First-principles data

Within r2SCAN on r2SCAN+rVV10 geometries, a C atom (in C2H6N; bonded to 3 H and N; one of 2 alike) of the adsorbed product of the step Sn(NMe2)4 → Sn(NMe2)3* + NMe2* on ZnO(10-10) (wurtzite, clean surface) (at a coverage of 0.75/nm²) (remark: the product may have lower forms) is found to have a Bader atomic charge q(C) in the electronic ground state of 0.30 e, a Bader atomic charge q(C) in the core-hole final state, hole charge counted of -0.77 e and a Bader electrons gained by the adsorbate upon core-hole creation (overestimates the charge transfer) of 0.21. Within one-shot HSE06 on r2SCAN+rVV10 orbitals and geometries, a free-standing HfO2 slab (parent phase: tetragonal P42/nmc, orientation: (101), cation layers: 6) (hkl for a 3.6 × 3.6 × 5.2 Å cell, adsorbate-free, 1 Hf → Ba substitution + 1 O vacancy per 45 Å² cell, Ba in cation layer 1 from the surface) (remark: the same calculation in r2SCAN+rVV10 missed its lab check; the doped film is only metastable; includes the doped film's leaving its phase with the dopants in the middle) is found to have an energy change on moving Ba out of the middle of the film, negative if favorable of -1.729 eV per Ba. A Cl atom (bonded to 2 Hf of the surface) of reacted AlCl3 (split into AlCl2 (on Hf and O) and Cl (on Hf)) on bare monoclinic HfO2(001) (coverage 0.95 per nm²) was studied in HSE06 ΔSCF on r2SCAN+rVV10 geometries (remark: its lab check passed, but had no case like this; the surface is metastable, as it has a lower form; other products may be lower), where its Cl 2p3/2 binding energy (referenced to the vacuum level of the adsorbate-free surface, calibrated to one measured line) equals 204.86 eV. N_O in hexagonal lanthanum sesquioxide (P-3m1) (M_tot = 1 μ_B at q = +6, M_tot = 0 μ_B at q = +5, metastable state at q = +5) was studied in r²SCAN (remark: it has rearranged away from the named sites; one charge is never the lowest (negative U); an unsure charge correction; one charge would lose its carrier to a band; one vibration describes it poorly; the host also self-traps holes; such barriers missed their lab check, and real ones can be far lower), where its classical h⁺ capture barrier (CCD curve crossing, q_initial = +5) equals 1.10 eV. Within r2SCAN+rVV10, the reaction Zn-O + CH3OH → Zn-OCH3 + H-O of one molecule with one Zn-O bond in amorphous InGaZnO4 (at one 1.95 Å bond picked as typical, with the attacked Zn bonded to 4 O, and the leaving O to 2 Zn and 2 In at angles of 93°, 93° and 127° to the bond) (remark: this method missed its lab check on reaction energies; a learned potential made the glass; other bonds change too; the search is unsure in glasses with a metal; the molecule falls apart with no barrier; the attacked bond doesn't fully break; includes a lasting rearrangement of the glass) is found to have a reaction energy ΔE referenced to the isolated molecule and the bare glass, negative if favorable of 2.40 eV. Within r²SCAN, wurtzite AlN with 8.33% Mg and 8.33% Hf on the cation sublattice (Al40Mg4Hf4N48 SQS (one configuration), (0001) film strained biaxially by -3%, homogeneous +P to -P or reverse switching through the layered hexagonal structure) (remark: the same calculation in r2SCAN+rVV10 missed its lab check; real films switch at far lower fields) is found to have a forward-switching intrinsic E_c, from the steepest gradient of the energy–polarization path of 44.6 MV/cm and an intrinsic switching field from the maximum slope of the energy path, backward of 43.7 MV/cm. a single Al adatom on bare CoSi2(111), ending in a Si-Co-Si trilayer was studied in rev-vdW-DF2 (remark: the same calculation in r2SCAN+rVV10 missed its lab check on metal adatoms), where its adsorption energy relative to the free atom (negative = bound) equals -4.044 eV. The reaction Zr-O + HBr → Zr-Br + H-O of one molecule with one Zr-O bond in a-Zr2Al2O7 (one Zr–O bond (2.15 Å, chosen for a low saddle-point energy), Zr under attack 7-fold coordinated by O, leaving O shared by 2 Al and 1 Zr at 103° and 129° to the bond) was studied in PBE0-D3(BJ) on r2SCAN+rVV10 geometries (remark: a learned potential made the glass; the molecule splits at another bond first; the attacked bond doesn't fully break), where its calculated HOMO–LUMO gap of the product cell at Γ equals 5.49 eV. Within HSE06 + one-dimensional multiphonon theory, Sn_Hf in zircon-type hafnium(IV) silicate (total magnetization (μB): 1 for q = +1, 0 for q = 0) (remark: from an extrapolated curve; such values missed their lab check badly, and real capture can be far faster) is found to have a direct nonradiative multiphonon hole capture cross section at T = 300 K, initial charge state 0 of 1.3e-18 cm², a direct nonradiative multiphonon hole capture cross section at T = 150 K, initial charge state 0 of 1.2e-21 cm², a direct nonradiative multiphonon hole capture cross section at T = 450 K, initial charge state 0 of 2e-17 cm², a nonradiative hole capture coefficient at 300 K, direct multiphonon emission, for a centre initially in charge state 0 of 7.7e-12 cm³/s and an activation energy of the hole capture cross section near 300 K for charge state 0 of 0.21 eV. Within rev-vdW-DF2, a 6-layer WS2 slab with layer registry AbA BcB CaC AbA CaC BcB, anions in capitals (site letters run upward through the stack, cations lowercase and anions uppercase) (remark: not checked against measurements; this method probably binds layers somewhat too strongly) is found to have a layer-layer binding energy per vdW interface of 22.58 meV Å⁻². Within HSE06-D3(BJ)//r2SCAN+rVV10, the etch step FNO(g) → F (held as an anion, near the surface but with no covalent bond to it) + NO (near the surface, with no covalent bond to it), with none of the surface's bonds parted, where the NO is held as a cation (the first reaction of FNO near the Si-Si back bond of (*Si)2(*SiCl)SiCl) on Si(100)-(2×1), with one Cl on each dimer atom (1.18 nm² cell) (remark: not checked against measurements) is found to have a pre-reaction adsorption energy (negative = favorable) of 0.05 eV and a reaction energy from separated reactants to product of 0.04 eV. Within PBE0-D3(BJ)//ωB97X-D3(BJ), the gas-phase ion-pair formation e⁻ + SnF(hmds) → SnF⁻ + hmds⁺ (rearranged) + e⁻ (hmds: bis(trimethylsilyl)amido) (remark: not checked against measurements) is found to have a thermodynamic threshold (T = 0 K) of 7.94 eV. Within r2SCAN+rVV10, the band of the bend of CH bonded to two C and Ru (mixed with the twist of CH2 bonded to two C; C-C stretch of CH bonded to two C and Ru; the 3rd highest in wavenumber of 6 such; 5 modes per cell) at the reacting site after the step Ru(EtCp)2 → C14H17Ru* + H* (Ru(EtCp)2 dissociates at a C-H bond of an ethyl's CH3) on Ir(111) covered by a quarter monolayer of fcc-hollow O in a (2×2) structure (1.0 nm² supercell) (remark: such values missed their lab check in r2SCAN+rVV10; the product may have lower forms) is found to have an intensity-weighted harmonic frequency ΣI_iω_i/ΣI_i of 1246 cm^-1 and a harmonic wavenumber after deuteration (H → D) of 984 cm^-1. A nearest-neighbor C_O–Y_Al pair in alpha-aluminum(III) oxide (charge -1, spin 1/2, about C1 symmetry, nucleus: Al with 5 O at 1.88 to 2.07 Å and 1 C at 1.89 Å, 1.89 Å from the atom with the most spin) was studied in HSE06 (remark: the isotropic part lacks core polarization), where its isotropic component of the aluminum-27 hyperfine interaction equals -44.1 MHz and its ²⁷Al dipolar hyperfine coupling b (A_∥ = a_iso + 2b) equals 1.15 MHz. An N atom (bonded to 2 H and N, and to Zr of the surface; donating an H bond to O) of intact adsorbed N2H4 on bare, unpassivated (-111) surface of the monoclinic polymorph of ZrO2 (at a coverage of 0.75/nm²) was studied in PBEsol ΔSCF on r2SCAN+rVV10 geometries (remark: not checked against measurements), where its chemical shift ΔE_b of the nitrogen 1s binding energy relative to nitrogen bonded to 2 hydrogen atoms and to nitrogen in N2H4 vapour equals 0.25 eV. Within r2SCAN+rVV10, the band of the antisymmetric deformation of CH3 bonded to N (mixed with the umbrella of CH3 bonded to N; the highest in wavenumber of 3 such; one mode per cell) at the reacting site after the step SiMe3(NMe2) → SiMe3* + NMe2* on Ru(0001) covered by a quarter monolayer of hcp-hollow O in a (2×2) structure (1.0 nm² supercell) (remark: not checked against measurements; the product may have lower forms) is found to have an infrared intensity I_⊥ (per cell, field perpendicular to the surface plane) of 0.1 km/mol.